Calculated properties

a (10-10)-oriented hexagonal RuZn$_3$ surface in No. 194 was studied in RPBE (remark: on (10−10), nearest to Ru), where its E$_a$(H$_2$(g) dissociative adsorption, RPBE) equals 0.49 eV, its RPBE transition-state energy for H$_2$ dissociation equals 0.49 eV and its final-state energy E$_{FS}$ for H$_2$ dissociation (adjacent fragments, RPBE) equals -0.46 eV.
Within RPBE, a (001)-oriented orthorhombic Cr$_4$GaB$_4$ surface in No. 59 (remark: on (001), nearest to Ga) is found to have an E$_a$(H$_2$(g) dissociative adsorption, RPBE) of 0.37 eV, a RPBE transition-state energy for H$_2$ dissociation of 0.37 eV and a final-state energy E$_{FS}$ for H$_2$ dissociation (adjacent fragments, RPBE) of -0.55 eV.
a (112)-oriented tetragonal TiPt$_2$Cd surface in No. 139 was studied in RPBE (remark: on (112), next to Ti), where its E$_a$(H$_2$(g) dissociative adsorption, RPBE) equals 0.33 eV and its RPBE transition-state energy for H$_2$ dissociation equals 0.33 eV.
The (001) surface of Ni18ZnGa11Al6 in Pm was studied in RPBE (remark: on the Ni6ZnGa5 side of (001), next to Ni), where its E$_a$(H$_2$(g) dissociative adsorption, RPBE) equals 0.37 eV and its RPBE transition-state energy for H$_2$ dissociation equals 0.37 eV.
a (0001)-oriented trigonal Sc$_2$Zr$_2$Tl$_4$C$_3$ surface in No. 164 was studied in RPBE (remark: on (0001), next to Tl), where its E$_a$(H$_2$(g) dissociative adsorption, RPBE) equals 1.85 eV, its RPBE transition-state energy for H$_2$ dissociation equals 1.85 eV and its final-state energy E$_{FS}$ for H$_2$ dissociation (adjacent fragments, RPBE) equals 1.54 eV.
Within RPBE, a (112)-oriented tetragonal Cu$_6$GaGe surface in No. 123 (remark: on (112), next to Cu) is found to have an E$_a$(H$_2$(g) dissociative adsorption, RPBE) of 1.01 eV, a RPBE transition-state energy for H$_2$ dissociation of 1.01 eV and a final-state energy E$_{FS}$ for H$_2$ dissociation (adjacent fragments, RPBE) of -0.10 eV.
Within RPBE, the (010) surface of BaSiN2 in Cmce (remark: on (010), nearest to N) is found to have an E$_a$(H$_2$(g) dissociative adsorption, RPBE) of 0.12 eV and a RPBE transition-state energy for H$_2$ dissociation of 0.12 eV.
a (100)-oriented orthorhombic Ru$_4$AlGe$_3$ surface in No. 47 was studied in RPBE (remark: on the second side of (100), nearest to Ru), where its E$_a$(H$_2$(g) dissociative adsorption, RPBE) equals 0.08 eV.
Within RPBE, a (10-10)-oriented trigonal Ga$_{38}$As$_{33}$ surface in No. 157 (remark: on the Ga6As5 side of (10−10), nearest to As and Ga) is found to have an E$_a$(H$_2$(g) dissociative adsorption, RPBE) of 0.37 eV and a RPBE transition-state energy for H$_2$ dissociation of 0.37 eV.
Within RPBE, a (101)-oriented tetragonal Pt$_4$Zn$_{11}$Al surface in No. 123 (remark: on the Pt2Zn5Al side of (101), next to Pt) is found to have an E$_a$(H$_2$(g) dissociative adsorption, RPBE) of 0.48 eV, a RPBE transition-state energy for H$_2$ dissociation of 0.48 eV and a final-state energy E$_{FS}$ for H$_2$ dissociation (adjacent fragments, RPBE) of 0.19 eV.
a (20-1)-oriented monoclinic Y$_4$Ga$_2$O$_9$ surface in No. 14 was studied in RPBE (remark: on (20−1), next to O and Y), where its E$_a$(H$_2$(g) dissociative adsorption, RPBE) equals 0.21 eV and its RPBE transition-state energy for H$_2$ dissociation equals 0.21 eV.
Within RPBE, the (112) surface of Ba2LaReO6 in C2/m (remark: on (112), nearest to O) is found to have an E$_a$(H$_2$(g) dissociative adsorption, RPBE) of 0.22 eV and a RPBE transition-state energy for H$_2$ dissociation of 0.22 eV.
a (011)-oriented monoclinic Rh$_4$GaGeAs$_2$ surface in No. 6 was studied in RPBE (remark: on the As side of (011), next to Rh), where its E$_a$(H$_2$(g) dissociative adsorption, RPBE) equals 0.23 eV and its final-state energy E$_{FS}$ for H$_2$ dissociation (adjacent fragments, RPBE) equals 0.11 eV.
The (011) surface of orthorhombic NiGe in Pnma was studied in RPBE (remark: on (011), next to Ni), where its E$_a$(H$_2$(g) dissociative adsorption, RPBE) equals 0.57 eV, its RPBE transition-state energy for H$_2$ dissociation equals 0.57 eV and its final-state energy E$_{FS}$ for H$_2$ dissociation (adjacent fragments, RPBE) equals 0.16 eV.
a (103)-oriented tetragonal Li$_5$NiCu$_2$Sn$_3$ surface in No. 119 was studied in RPBE (remark: on the second side of (103), nearest to Ni), where its E$_a$(H$_2$(g) dissociative adsorption, RPBE) equals 0.16 eV.
Within RPBE, a (010)-oriented orthorhombic Pd$_4$InAl surface in No. 26 (remark: on (010), nearest to Pd) is found to have an E$_a$(H$_2$(g) dissociative adsorption, RPBE) of 0.42 eV and a RPBE transition-state energy for H$_2$ dissociation of 0.42 eV.